Compound & Space group & Method & Result \\
\hline
monoclinic Mg2ScUN4 & P2/m & r2SCAN meta-GGA & cell volume per atom 12 Å³/atom \\
Fe2Pd8In & C2/m & r2SCAN meta-GGA & Bader volume averaged over Fe sites 10.7 Å³; Bader volume averaged over Pd sites 16.1 Å³; Bader volume averaged over In sites 14.7 Å³ \\
monoclinic Tl3Al13S21 & Cm & r2SCAN shifted to the HSE06 gap & index of refraction at 10° to the a-axis for a wavelength of 589 nm 2.25; refractive index nb at 589 nm 2.26; index of refraction at 589 nm for light polarized 24° from the c-axis 2.27 \\
trigonal V2W4Mo3 & P-3m1 & r2SCAN meta-GGA & Drude plasma frequency 6.47 eV; r.m.s. Fermi speed 7.53 ×10⁵ m/s; λ × ρ0 9.48 ×10⁻¹⁶ Ω m²; smallest principal plasma frequency 6.22 eV; ωp,max 6.60 eV; ρ0λ along the best axis 9.27 ×10⁻¹⁶ Ω m² \\
orthorhombic VMoB2 & Pmc2_1 & r2SCAN meta-GGA & formation energy from the elements -0.7 eV/atom \\
monoclinic K3Y2ScSe6 & C2/m & r2SCAN+rVV10 & formation energy from the elements -2.0 eV/atom \\
Al2HfO5 & Cmcm & r2SCAN shifted to the HSE06 gap & threshold energy for direct absorption of 1 per micrometer 7.04 eV; computed absorption threshold measured from the band-gap energy 0.22 eV; threshold energy for direct absorption of 10 per micrometer 7.43 eV; direct optical absorption coefficient α at λ = 589 nm 0.00 per μm; ideal solar cell efficiency for a 0.5 μm thick absorber with direct absorption only 0.0 % \\
orthorhombic Ba2BeAs2 & Ibam & r2SCAN+rVV10 & conduction-band density-of-states effective mass 0.49 m_0; 300 K effective density of conduction-band states NC 8.5e+18 cm^-3; energy of the next conduction band above the lowest one 0.16 eV; hole effective mass mp* 0.48 m_0; density of states effective mass of holes 2.8 m_0; effective density of states in the valence band at 300 K 1.2e+20 cm^-3 \\
tetragonal NdSbTe & P4/nmm & r2SCAN+rVV10 & reflectance dip wavelength 570 nm; reflectivity at the bottom of the spectral dip 28 % \\
monoclinic La4SnAs2Se & P2/m & r2SCAN+rVV10 & Re(ε) at 633 nm 6.5; Im(ε) at 633 nm 7.4 \\
monoclinic Mg7Ni2Cu2 & C2/m & r2SCAN meta-GGA & optical reflectivity R at 450 nm 69 %; optical reflectivity R at 550 nm 73 %; optical reflectivity R at 633 nm 72 %; optical reflectivity R at 650 nm 72 % \\
Ti8C4N3 & C2/m & r2SCAN meta-GGA & modulus of rigidity 181 GPa; Young modulus 438 GPa; Poisson's ratio 0.21; mass per unit volume 5.01 g/cm^3; K 250 GPa; universal elastic anisotropy (AU) 0.00 \\
Ca2Pt6BP & Pmmn & r2SCAN meta-GGA & average Bader charge of Ca 1.45 e; average Bader charge of Pt -0.55 e; average Bader charge of B 0.28 e; average Bader charge of P 0.10 e \\
Fe4Ni15Al & P4/mmm & r2SCAN meta-GGA & cell volume per atom 11 Å³/atom \\
MnVO4 & Pc & r2SCAN+U & me* 1.70 m_0 \\
orthorhombic Rb2ZnTe2 & Ibam & r2SCAN+rVV10 & minimum Zn–Te interatomic distance 2.70 Å; minimum Rb–Zn interatomic distance 3.61 Å \\